Calculated properties

PBEsol ΔSCF on r2SCAN+rVV10 geometries run on siloxane-bridged α-quartz SiO2(0001), bare, N atom (in C3H8N; bonded to 2 C, and to 2 Si of the surface) of the adsorbed product of the step Hf(NEtMe)4 → Hf(NEtMe)3* + NEtMe*, areal coverage of 0.70 per square nanometer (remark: its lab check passed, but had no case like this; the product may have lower forms) finished: EB(N 1s) (adsorbate-free surface E_vac = 0, calibrated to one experimental line) = 406.32 eV
harmonic transition-state theory on rev-vdW-DF2 run on dissociation of adsorbed Si3H8 into adsorbed SiH3SiHSiH3 and H on the Si-terminated C54-TiSi2(111) surface precovered with 4.4 CH3CH(CH3)O/nm², in-plane cell area 1.36 nm² (remark: this method missed its lab check on clean surfaces' barriers; the surface itself rearranges; the layer rearranges into a lower form than its reference; an adsorbed state may be short-lived; it may split as it lands; the layer has a lower arrangement that the search missed; counts from the reactant's rearranged layer; the top may be too high, as its layer is in a higher form than the reactant's; the search may have missed a lower arrangement of the layer) finished: log10 k_fwd (s⁻¹) at 200 °C = -11.4, log10 k_fwd (s⁻¹) at 300 °C = -7.8, log10 k_fwd (s⁻¹) at 400 °C = -5.2
HSE06 hybrid DFT run on MgO (Fm-3m), Au on Mg's site, charge 0, spin 1/2, about D4h symmetry, nucleus: Mg with 6 O at 2.04 to 2.11 Å, 4.24 Å from the atom with the most spin, mean of 4 alike finished: CQ(²⁵Mg) = -1.48 MHz, quadrupole asymmetry parameter = 0.22, site spin magnetisation (Voronoi-cell integration) = 0.007 electrons, spin-up minus spin-down s occupation in the atom's PAW sphere = 0.001 electrons, site-projected net spin of p character (PAW sphere) = 0.002 electrons, d-projected spin magnetization within the atom's PAW sphere = 0.001 electrons
r2SCAN meta-GGA run on amorphous InGaZnO_x (In/Ga/Zn molar ratio 3/2/1), O atom (bonded to 3 In and 1 Ga at 2.07 to 2.23 Å), no defects, quench #8 (remark: such values missed their lab check; a learned potential made the glass; the sign means little, as η is near 1) finished: C_Q(¹⁷O) = -2.14 MHz, η (EFG) = 0.95
HSE06 hybrid DFT run on ceria (CeO₂), Ru-for-Ce substitution (remark: not converged with the cell's size; less sure for a partly filled d or f shell; r2SCAN misplaces the host's 4f levels; a charge may not be stable; the host's gap may be too narrow) finished: transition level ε(-3/-2) measured from the VBM = 3.22 eV, transition level ε(-3/-2) measured down from the CBM = 0.40 eV
ωB97M-V/SMD//B3LYP-D4 run on transition state for hydrolysis of the Ge-Se bond of the GeH2(OH)-SeGeH3 cluster model of GeSe in water, 3 further explicit waters, in pure water, direct path with no adduct; at this point: Ge-O forms, Ge-Se breaks and H transfer finished: Wiberg bond order between the central Ge and the leaving Se = 0.33, IAO charge on the central Ge atom = 1.06 e, IAO atomic charge on the departing Se atom = -0.78 e, bond order (Wiberg) of the nascent Ge–O bond = 0.58
r2SCAN+rVV10 run on Ag/WC(0001) (W-terminated, clean), single adatom (remark: this method missed its lab check on metal adatoms) finished: atomic adsorption energy with respect to the isolated atom (negative means binding) = -3.107 eV
r2SCAN meta-GGA run on amorphous In-Zn oxide (In:Zn = 1:1), Zn atom (bonded to 5 O; to 4 O without the defect; 2.31 Å from the defect) at interstitial H (charge +1; as a hydroxyl; nearest metals Zn at 2.3 Å, Zn at 2.3 Å, Zn at 2.6 Å, In at 2.6 Å and In at 2.8 Å) (remark: such values missed their lab check; a learned potential made the glass) finished: ⁶⁷Zn NMR quadrupolar coupling parameter C_Q = -22.0 MHz, η (EFG) = 0.66
PBEsol on HSE06 geometries run on monoclinic Ga2O3, Ca–F complex (Ca(Ga)–F(O)), defect charge +1, electron spin 1/2, O site with 3 O–Ga bonds averaging 1.91 Å and Ga site with 6 Ga–O bonds averaging 2.00 Å, symmetry approx. C1 finished: N↑ − N↓ summed over all Ca atoms = 0.00 electrons, N↑ − N↓ summed over all F atoms = 0.00 electrons, N↑ − N↓ summed over all Ga atoms = -0.01 electrons, N↑ − N↓ summed over all O atoms = 1.02 electrons
HSE06 hybrid DFT run on m-HfO2, In–Ta complex (In(Hf)–Ta(Hf)), charge -1, spin 1/2, about C1 symmetry, nucleus: O with 3 Hf at 2.12 to 2.27 Å and 1 Ta at 2.18 Å, 2.18 Å from the atom with the most spin finished: isotropic hyperfine interaction with the oxygen-17 nucleus = 0.95 MHz, ¹⁷O anisotropic hfi parameter (A∥ − a)/2 = -3.34 MHz, quadrupolar coupling constant χ of oxygen-17 = 1.18 MHz, quadrupole asymmetry parameter = 0.77, site spin magnetisation (Voronoi-cell integration) = 0.035 electrons, site-projected net spin of p character (PAW sphere) = 0.006 electrons
r2SCAN meta-GGA run on TaN (Fm-3m), (110) surface, 15.5 Å slab, a cut that shares one atomic plane's atoms between the two sides, with N outermost on one side and Ta on the other, reconstructed in a cell of 3.11 × 8.79 Å, on the side cut with Ta outermost, for the Ta atom 0.40 Å below the outermost atom (remark: in r2SCAN the structure is unstable, or nearly so, even before it's strained; may depend on the slab's thickness; r2SCAN probably overstates the clean faces' magnetism; the clean faces are a reconstruction, which may need heat to form; the slab may have begun to change phase, so it may depend on the thickness; the slab has begun to turn into another phase) finished: q_Bader = 1.45 e, minimum Ta-N distance = 1.97 angstrom
r2SCAN meta-GGA run on Mo3Si (Pm-3n), dissolved Cu, rich limits set by the pure elements or spontaneous vacancies, ignoring other compounds (remark: this method missed its lab check; this route is in doubt) finished: activation energy for Mo-vacancy-mediated diffusion at equilibrium under Mo-rich conditions, referenced to the most stable site = 5.76 eV, equilibrium activation energy for diffusion by the Mo vacancy mechanism, relative to its most stable site (Si-rich limit) = 3.55 eV